{"formula": "marcasite-type NiSe2 (001)", "case": "7.3 Å film", "xc": "DFT (PBEsol)", "electron work function [eV]": 4.85}
{"formula": "Sc-Co compound Sc5Co2", "sg": "C2/c, monoclinic", "case": "(001) slab, 9.5 Å film", "xc": "r2SCAN+rVV10", "electron work function [eV]": 3.42}
{"formula": "V4Cr3", "sg": "Cm", "case": "(010) surface, 4.3 Å film", "xc": "r2SCAN+rVV10", "electron work function [eV]": 3.93}
{"formula": "Sc2SbSe (11-20)", "sg": "P-6m2, hexagonal", "case": "7.9 Å film", "xc": "DFT-LDA", "electron work function [eV]": 4.18}
{"formula": "Co-Pt-Ni compound Co2PtNi8", "sg": "C2/m, monoclinic", "case": "(001) slab, 5.4 Å film", "xc": "PBEsol+SOC", "electron work function [eV]": 4.41}
{"formula": "potassium ruthenium oxide (KRuO3)", "sg": "R-3m, rhombohedral", "case": "(10-11) slab, 17.9 Å film", "xc": "mBEEF", "electron work function [eV]": 3.55}
{"formula": "Au-Cu-Sn compound Au2CuSn3", "sg": "C2/m, monoclinic", "case": "(100) slab, 19.5 Å film", "xc": "HSE06 hybrid DFT", "electron work function [eV]": 4.56}
{"formula": "Ca-Mg compound Ca4Mg", "sg": "I4/m, tetragonal", "case": "(110) slab, 6.8 Å film", "xc": "DFT (PBEsol)", "electron work function [eV]": 2.94}
{"formula": "rubidium potassium platinum oxide (RbK2PtO4)", "sg": "I-4m2, tetragonal", "case": "(100) slab, 9.5 Å film", "xc": "WC", "electron work function [eV]": 4.26}
{"formula": "Rh-Pd compound RhPd4", "sg": "R-3m, rhombohedral", "case": "(10-11) slab, 7.1 Å film", "xc": "rev-vdW-DF2", "electron work function [eV]": 5.08}
{"formula": "CoV", "sg": "Pm-3m", "case": "(110) surface, 8.1 Å film", "xc": "optB86b-vdW+SOC", "electron work function [eV]": 4.80}
{"formula": "SrCu2Si2", "sg": "I4/mmm", "case": "(100) surface, 4.1 Å film", "xc": "HSE06 hybrid DFT", "electron work function [eV]": 3.41}